Simulation summary

Q: What does SOGGA give for Al substituting for Hg (site 3 of 3) in Hg3Zn5S6Se2 (P3m1) (1 in 9) (remark: doubtful: it includes the strain energy of another functional's geometry)?
A: The substitutional energy is -0.9 eV.

Task: estimate the HSE06 result for Li_Cd in Zn4CdTe5 (Cm) (1 in every 5 substituted) (remark: doubtful: the k-mesh, or the interpolation on it, may be too coarse).
Answer: computed largest energy gap near the Fermi level 2.048 eV

Task: estimate the r2SCAN result for W_Nb in NbTa2VC4 (R-3m) (1 in every 4 substituted).
Answer: cell length a 3.114 angstrom, unit cell dimension c 30.24 angstrom, average bond length at the dopant site (6 nearest neighbors) 2.211 angstrom and change in cell volume per atom -0.572 %

Q: What does HSE12s give for AgZr2Hf(1 1 0) (P4/mmm) (film 4.4 angstroms in thickness)?
A: The electronic DOS in a window of about ±0.2 eV centered on the Fermi energy is 0.951 states/eV per atom.

Q: What does MACE-MPA-0 (machine-learned potential) give for Sr2MgS2I2 (I4/mmm)?
A: The average volume per atom is 30 A^3/atom.

Q: What does HSE03 give for Al2CuNi2 (R3m)?
A: The computed bandgap energy is 0.0 eV.

Q: What does r2SCAN give for O_i[0] in Y6As5Bi (C2/m) (36-site supercell)?
A: The electronic DOS in a window of about ±0.4 eV centered on the Fermi energy is 0.095 states/eV per atom.

Task: estimate the MS-PBEl result for a neutral Mg-on-Pt antisite (next to 4 Mg and 5 Sc) in MgSc3Pt2 (Pmc21) (24-atom cell, from the pure elements) (remark: doubtful: it includes the strain energy of another functional's geometry).
Answer: E_form 3.5 eV